* Si(111), with one OH on each top Si atom, recoil ejection of Si(OH) from the surface, T = 0 K, supercell area 1.15 nm², outward normal recoil of the whole Si(OH) species, with its Si atom 2.15 Å deeper than the topmost atom and 3 Si–Si bonds to the surface: r²SCAN molecular dynamics (remark: not checked against measurements) outward kinetic energy left to the Si(OH) once it has escaped (estimated after a recoil of 7.871 eV) 0.41 eV, outward kinetic energy left to the Si(OH) once it has escaped (estimated after a recoil of 8.853 eV) 1.51 eV